Crystal & Symmetry & System & Functional & Remark & Result \\
\hline
ZnCa & Pm-3m, no. 221 & - & BEEF-vdW & - & DOS within ~0.2 eV of E$_F$ 0.722 states/eV per atom; mean Fermi velocity ⟨v$_F$⟩ 6.010 10⁵ m/s; isotropically averaged Drude plasma energy 5.761 eV; direction-averaged ρλ 10.89 10⁻¹⁶ Ω m² \\
V$_3$S$_2$ & I4/mmm, no. 139 & - & HSE06+D3(BJ) & - & DOS within ~0.2 eV of E$_F$ 0.367 states/eV per atom \\
GaIrV & P-62m, no. 189 & - & DFT (LDA) & - & DOS within ~0.2 eV of E$_F$ 0.541 states/eV per atom \\
Co4ZrTaSi4 & Cmmm & +0.8% biaxial strain in the (001) plane & MS-B86bl & - & DOS within ~0.2 eV of E$_F$ 0.408 states/eV per atom; elastic strain energy 2.286 meV/atom; average in-plane stress (tensile positive) 3.628 GPa \\
Ge2SSe2Te & P3m1 & - & r2SCAN+rVV10 & - & DOS within ~0.2 eV of E$_F$ 0.330 states/eV per atom \\
SnCd$_3$ & P4/mmm, no. 123 & on the lattice of In3Sn & DFT (LDA) & doubtful & DOS within ~0.2 eV of E$_F$ 0.448 states/eV per atom; mean Fermi velocity ⟨v$_F$⟩ 11.95 10⁵ m/s \\
ditungsten carbide (W$_2$C) & R-3m, no. 166 & - & DFT-r2SCAN & - & DOS within ~0.2 eV of E$_F$ 0.424 states/eV per atom; mean Fermi velocity ⟨v$_F$⟩ 6.378 10⁵ m/s; isotropically averaged Drude plasma energy 6.420 eV; intraband plasma energy for polarisation parallel to the basal plane 6.785 eV; intraband plasma energy for polarisation parallel to the c axis 5.619 eV; direction-averaged ρλ 8.531 10⁻¹⁶ Ω m² \\
L12 HfPt3 & Pm-3m & -1.5% biaxial strain in the (001) plane & DFT-HSE06 & - & DOS within ~0.2 eV of E$_F$ 0.047 states/eV per atom; elastic strain energy 8.697 meV/atom; average in-plane stress (tensile positive) -6.066 GPa \\
YCa$_3$ & Pm-3m, no. 221 & - & rev-vdW-DF2 & - & DOS within ~0.2 eV of E$_F$ 2.086 states/eV per atom; mean Fermi velocity ⟨v$_F$⟩ 1.929 10⁵ m/s \\
GaNi$_2$Mo & P4/mmm, no. 123 & on the lattice of MoNi2Al & WC & - & DOS within ~0.2 eV of E$_F$ 0.864 states/eV per atom \\
MnIn & P6/mmm & +2% uniaxial strain along [11-20] & DFT-HSE06 & - & DOS within ~0.2 eV of E$_F$ 0.434 states/eV per atom; spin polarization near the Fermi level -24.97 %; largest on-site spin moment 4.306 μ_B; elastic strain energy 2.039 meV/atom; tension-positive uniaxial stress 1.252 GPa \\
NbTaSi$_2$As$_2$ & P4mm, no. 99 & - & rev-vdW-DF2 & - & DOS within ~0.2 eV of E$_F$ 0.244 states/eV per atom \\
BaLaRh2Ge2 & P4mm & - & BEEF-vdW & - & DOS within ~0.2 eV of E$_F$ 0.636 states/eV per atom \\
CuSr$_2$O$_4$ & I4/mmm, no. 139 & at 8 GPa & DFT-PBEsol & - & DOS within ~0.2 eV of E$_F$ 0.452 states/eV per atom \\
InCr$_2$B$_2$ & Cmmm, no. 65 & +3% uniaxial strain along [010] & DFT-PBEsol & - & DOS within ~0.2 eV of E$_F$ 0.709 states/eV per atom; elastic strain energy 5.239 meV/atom; tension-positive uniaxial stress 5.131 GPa \\
BaMn2Sn2 & I4/mmm & +0.75% shear strain between [100] and [001] & optB86b-vdW & - & DOS within ~0.2 eV of E$_F$ 0.395 states/eV per atom; largest on-site spin moment 3.694 μ_B \\
W$_2$Ta & Cmme, no. 67 & - & DFT-r2SCAN & - & DOS within ~0.2 eV of E$_F$ 0.506 states/eV per atom; isotropically averaged Drude plasma energy 6.248 eV; direction-averaged ρλ 9.860 10⁻¹⁶ Ω m² \\
Ca4Ni & Pm-3m & - & MS2 & - & DOS within ~0.2 eV of E$_F$ 0.690 states/eV per atom \\
3R-NbS2 & R3m & +0.5% biaxial strain in the (0001) plane & LDA+SOC & - & DOS within ~0.2 eV of E$_F$ 0.959 states/eV per atom; mean Fermi velocity ⟨v$_F$⟩ 2.242 10⁵ m/s \\
RuLa$_2$P & Amm2, no. 38 & - & DFT-HSE06 & - & DOS within ~0.2 eV of E$_F$ 0.492 states/eV per atom; mean Fermi velocity ⟨v$_F$⟩ 3.987 10⁵ m/s \\
Hg$_3$AuPt$_2$ & P4/mmm, no. 123 & at 3 GPa & DFT-PBEsol & - & DOS within ~0.2 eV of E$_F$ 0.312 states/eV per atom \\
GaIr$_2$YCa & Imm2, no. 44 & - & DFT-r2SCAN & - & DOS within ~0.2 eV of E$_F$ 0.519 states/eV per atom \\
CrCuTe4 & P2/m & -3% biaxial strain in the (100) plane & DFT-HSE06 & - & DOS within ~0.2 eV of E$_F$ 0.212 states/eV per atom; spin polarization near the Fermi level 5.98 %; largest on-site spin moment 3.308 μ_B; elastic strain energy 13.76 meV/atom; average in-plane stress (tensile positive) -2.811 GPa \\
Al$_3$NiAg$_2$ & P4/mmm, no. 123 & on the lattice of Rh2NiAl3 & DFT-PBEsol & - & DOS within ~0.2 eV of E$_F$ 0.175 states/eV per atom; isotropically averaged Drude plasma energy 6.694 eV; intraband plasma energy for polarisation parallel to the basal plane 6.933 eV; intraband plasma energy for polarisation parallel to the c axis 6.188 eV; direction-averaged ρλ 12.71 10⁻¹⁶ Ω m²; bulk resistivity × MFP, basal plane 11.96 10⁻¹⁶ Ω m² \\